Calculated properties

Q: What does GGA-PBE give for Ba2CoSi2O7 (P-421m) (spins alternating (100) planes)?
A: The largest local magnetic moment (spin contribution) is 2.471 μB.

Q: What does PBEsol+U give for La₂FeAlO₆ (Fm-3m) (under 7.5 GPa pressure)?
A: The largest local magnetic moment (spin contribution) is 3.878 μB.